First-principles data

Q: What does r2SCAN meta-GGA give for Au4Ge4Bi3Sb (P3m1) (remark: doubtful: the cell and its end members may not have kept one structure)?
A: The AuGeBi–AuGeSb mixing energy (P3m1 endmembers as reference) is 4.041 meV per atom.